o-HfO2 (space group Pca21, no. 29), (Sr_Hf–N_O) defect complex, in its lowest form at each charge; DD-r2SCAN (remark: the supercell may bias an open shell's anisotropy; not checked against measurements); lowest principal elastic dipole moment at charge 0 (positive sign: defect expands the lattice) 18.6 eV; middle principal value of the elastic dipole tensor Pij at q = 0 (positive = expands the crystal) 22.2 eV; maximum eigenvalue of the elastic dipole tensor Pij for q = 0 (positive = expansive) 28.7 eV